Calculated properties

Task: estimate the HSE06 result for BeZn3Te2S2 [C2, #5] (remark: doubtful: it includes the strain energy of another functional's geometry).
Answer: mixing energy relative to BeZn3Te4 and BeZn3S4 in the I-42m structure 43.02 meV/atom